First-principles data

At the r²SCAN level, BaAuSn₄ [Cmcm] shows an absolute value of the nuclear quadrupole coupling constant of gold of 76.9 MHz and a highest Au NQR frequency of 39.1 MHz.